Computed values

Calculations on one impact of a neutral 15 eV Ar atom on pristine Ge(100) in the p(2×2) asymmetric-dimer structure (incident along the normal, aimed at a point 0.1 Å from the highest Ge atom, on a line that passes 0.10 Å from Ge at the top and 1.87 Å from Ge 1.6 Å below the top, slab at 0 K) with r2SCAN molecular dynamics (remark: the slab is thin for this impact; one trajectory, not a mean) yield a greatest depth of the Ar (below the host's highest atom, negative above it) of -1.39 Å.
Calculations on one impact of a neutral 75 eV Ar atom on initially adsorbate-free p(2×2) asymmetric-dimer Si(100) slab with F added at an areal density of 13.5 nm⁻² (incident along the normal, aimed at a point 0.1 Å from the highest Si atom, on a line that passes 1.30 Å from F 0.8 Å above the top and 1.50 Å from F 0.6 Å above the top, slab at 0 K) with RPBE molecular dynamics (remark: not checked against measurements; one trajectory, not a mean) yield a greatest depth of the Ar (below the host's highest atom, negative above it) of -0.81 Å and a greatest recoil energy of any of the slab's atoms of 43.71 eV.
With r2SCAN molecular dynamics, we obtain for one impact of a neutral 50 eV Ar atom on clean (110) surface of molybdenum (incident along the normal, on a line that passes 1.56 Å from Mo at the top and 1.68 Å from Mo at the top, slab at 0 K) (remark: one trajectory, not a mean) a greatest depth of the Ar (below the host's highest atom, negative above it) of 0.89 Å, a closest approach of the projectile to any Mo atom of 1.46 Å and a greatest recoil energy of any of the slab's Mo atoms of 20.42 eV.
Calculations on one impact of a neutral 50 eV Ar atom on clean (0001) surface of ruthenium (incident along the normal, aimed at a point 0.1 Å from the middle of the widest gap between the top atoms, on a line that passes 1.46 Å from Ru at the top and 1.58 Å from Ru at the top, slab at 0 K) with r2SCAN molecular dynamics (remark: one trajectory, not a mean) yield a greatest depth of the Ar (below the host's highest atom, negative above it) of 0.72 Å, a closest approach of the projectile to any Ru atom of 1.52 Å and a greatest recoil energy of any of the slab's Ru atoms of 13.59 eV.
Calculations on one impact of a neutral 25 eV Ar atom on bare W(110) plus 14.2 F/nm² (incident along the normal, aimed at a point 0.1 Å from the highest W atom, on a line that passes 1.27 Å from F 1.6 Å above the top and 1.48 Å from F 1.6 Å above the top, slab at 0 K) with r2SCAN molecular dynamics (remark: one trajectory, not a mean) yield a greatest depth of the Ar (below the host's highest atom, negative above it) of -1.75 Å, a closest approach of the projectile to any F atom of 1.75 Å, a closest approach of the projectile to any W atom of 1.83 Å, a greatest recoil energy of any of the slab's W atoms of 3.63 eV and a greatest recoil energy of any of the slab's F atoms of 5.07 eV.
Calculations on one impact of a neutral 15 eV Ar atom on rearranged form of amorphous SiO2 with F (incident along the normal, aimed at a point 0.1 Å from the highest atom, which is F, on a line that passes 0.10 Å from F 0.8 Å above the top and 1.02 Å from Si 0.4 Å below the top, slab at 0 K) with RPBE molecular dynamics (remark: not checked against measurements; one trajectory, not a mean; a learned potential made the glass) yield a greatest depth of the Ar (below the host's highest atom, negative above it) of -0.84 Å and a greatest recoil energy of any of the slab's atoms of 8.61 eV.
Calculations on one impact of a neutral 50 eV Ar atom on clean (111) surface of copper (incident at 30° from the normal, on a line that passes 0.44 Å from Cu at the top and 1.77 Å from Cu at the top, slab at 0 K) with r2SCAN molecular dynamics (remark: one trajectory, not a mean) yield a greatest depth of the Ar (below the host's highest atom, negative above it) of -1.09 Å, a closest approach of the projectile to any Cu atom of 1.26 Å and a greatest recoil energy of any of the slab's Cu atoms of 32.44 eV.
Calculations on one impact of a neutral 15 eV Ar atom on free monolayer of h-BN (incident along the normal, aimed at a point 0.1 Å from the middle of the widest gap between the top atoms, on a line that passes 1.35 Å from N at the top and 1.38 Å from B at the top, slab at 0 K) with r2SCAN molecular dynamics (remark: one trajectory, not a mean) yield a greatest depth of the Ar (below the host's highest atom, negative above it) of -1.10 Å, a closest approach of the projectile to any B atom of 2.00 Å, a closest approach of the projectile to any N atom of 2.07 Å, a greatest recoil energy of any of the slab's B atoms of 1.11 eV and a greatest recoil energy of any of the slab's N atoms of 1.95 eV.
With r2SCAN molecular dynamics, we obtain for one impact of a neutral 50 eV Ar atom on hydroxylated monoclinic HfO2(001), with 7.6 bridging OH per nm², after adding 7.6 HF per nm² (incident along the normal, aimed at a point 0.1 Å from the highest Hf atom, on a line that passes 0.70 Å from F at the top and 1.99 Å from H at the top, slab at 0 K) (remark: one trajectory, not a mean) a greatest depth of the Ar (below the host's highest atom, negative above it) of 0.25 Å, a closest approach of the projectile to any F atom of 1.42 Å, a closest approach of the projectile to any H atom of 1.89 Å, a closest approach of the projectile to any Hf atom of 1.79 Å and a closest approach of the projectile to any O atom of 1.83 Å.